Calculations on BInN$_2$ [P3m1, No. 156] with HSE06 yield a calculated band-gap energy of 0.59 eV.

Calculations on SnHgSeTe [Pmm2] (+4.5% uniaxial strain along [010]) with PBE+D3(BJ) (remark: doubtful) yield a strain energy per atom of 13.41 meV/atom.

With PET-OMat-S (machine-learned potential), we obtain for Si2N2O [Cmc21] (+4.5% shear strain between [001] and [100]) a strain energy per atom of 4.571 meV/atom and a tangential stress of 2.677 GPa.

Calculations on MgO$_6$Si$_2$Zn [C2/c, No. 15] (shear strain of +1.5% between the [100] and [010] directions) with HSE06+D3(BJ) (remark: doubtful: the cell may not be fully relaxed) yield a calculated lowest direct band-gap energy E$_{dir}$ of 6.173 eV.